Simulation summary

GaN/In0.3125Al0.1875Ga0.5N heterojunction on a (10−10) In0.25Ga0.75N substrate by HSE06+SOC -> conduction band discontinuity ΔE_c (positive if higher in In0.3125Al0.1875Ga0.5N) -0.398 eV, computed band gap of GaN 2.73 eV, computed band gap of In0.3125Al0.1875Ga0.5N 2.35 eV
Mg0.25Zn0.75Se/Sn0.125Ge0.875 heterojunction on a (110) Sn0.125Ge0.875 substrate by HSE06+SOC (remark: this method failed a lab check: barrier for electrons) -> conduction band discontinuity ΔE_c (positive if higher in Sn0.125Ge0.875) -0.325 eV
Ga0.5In0.5P/In0.5Ga0.5As0.125P0.875 heterojunction on a (001) GaAs substrate by HSE06+SOC -> conduction band discontinuity ΔE_c (positive if higher in In0.5Ga0.5As0.125P0.875) -0.0572 eV, valence band discontinuity ΔE_v (positive if higher in Ga0.5In0.5P) -0.0997 eV, computed band gap of Ga0.5In0.5P 1.94 eV, computed band gap of In0.5Ga0.5As0.125P0.875 1.78 eV
Ga0.8125Al0.1875N/In0.1875Al0.0625Ga0.75N heterojunction on a (10−10) Ga0.8125Al0.1875N substrate by HSE06+SOC -> conduction band discontinuity ΔE_c (positive if higher in In0.1875Al0.0625Ga0.75N) -0.601 eV, computed band gap of Ga0.8125Al0.1875N 3.62 eV, computed band gap of In0.1875Al0.0625Ga0.75N 2.74 eV
AlAs0.4375P0.5625/GaAs0.5625P0.4375 on GaAs0.9375Sb0.0625(001) by HSE06+SOC -> conduction band discontinuity ΔE_c (positive if higher in GaAs0.5625P0.4375) 0.375 eV, valence band discontinuity ΔE_v (positive if higher in AlAs0.4375P0.5625) -0.636 eV, computed band gap of AlAs0.4375P0.5625 1.85 eV, computed band gap of GaAs0.5625P0.4375 1.59 eV
Ga0.5Al0.5As/Al0.4375In0.5625P heterojunction on a (001) GaAs substrate by HSE06+SOC -> conduction band discontinuity ΔE_c (positive if higher in Al0.4375In0.5625P) -0.166 eV, valence band discontinuity ΔE_v (positive if higher in Ga0.5Al0.5As) 0.413 eV, computed band gap of Ga0.5Al0.5As 1.96 eV, computed band gap of Al0.4375In0.5625P 2.20 eV
GaN/Al0.8125In0.1875N heterojunction on a (0001) GaN substrate by HSE06+SOC -> conduction band discontinuity ΔE_c (positive if higher in Al0.8125In0.1875N) 0.309 eV, computed band gap of GaN 3.22 eV, computed band gap of Al0.8125In0.1875N 3.67 eV
GaN/In0.125Al0.75Ga0.125N on GaN(10−10) by HSE06+SOC -> conduction band discontinuity ΔE_c (positive if higher in In0.125Al0.75Ga0.125N) 0.390 eV, computed band gap of GaN 3.22 eV, computed band gap of In0.125Al0.75Ga0.125N 3.97 eV